Formula  Space group  System  Method  Theoretical band gap [eV]
Ca4SSe3  R-3m, rhombohedral  -  LDA (VWN)  1.9
Sr4PBiS  I4mm, tetragonal  at 1 GPa  DD-r2SCANH  1.3
Ti3Cr2  R-3m, rhombohedral  -  r2SCAN+rVV10  0.0
IrInF6  R-3m, rhombohedral  -  optB88-vdW  1.7
TiPt3S4Se4  P3m1, trigonal  at 1 GPa  BEEF-vdW  0.0
Y3GaO  Pm-3m  -  DFT (LDA)  0.0
RbLiPtF6  P-31c, trigonal  -  HSEsol+SOC  4.7
In2Al3As3Sb2  Imm2  +1% biaxial strain in the (001) plane  hybrid DFT (HSE06)  1.0